{"compound": "Mn3O4 (trimanganese tetroxide)", "space_group": "I4_1/amd", "system": "copper incorporated on the manganese sublattice (CuMn) (site 1 of 2), substitution level 1/12", "method": "DFT (PBE)", "remark": "not the ground state", "total magnetic moment per cell [μ_B]": 46, "highest spin magnetic moment among all atomic sites [μ_B]": 3.723}